First-principles data

Q: What does WC give for epsilon-Ni3N (-1.2% biaxial strain in the (10-10) plane)?
A: The calculated band gap is 0.00 eV.

Task: estimate the HSE06 result for RbLi2VO4 (space group I-42m).
Answer: calculated band gap 5.26 eV